DFT results

Within rev-vdW-DF2, the dissociation of adsorbed SiH$_{4}$ into adsorbed SiH$_{3}$ and H on the Br-covered, Si-terminated NbSi$_{2}$(10$\bar{1}$2) surface (6.5 Br nm⁻²) (lateral cell area: 1.53 nm²) (remark: the surface itself rearranges) is found to have a TS Si···H distance (bond cleavage) of 2.17 Å, a magnitude of the TS imaginary frequency with the slab atoms held fixed of 477 cm⁻¹, a q$_{Bader}$(ads) at the TS of -0.48 e and a ZPE difference between transition state and initial state of -0.04 eV.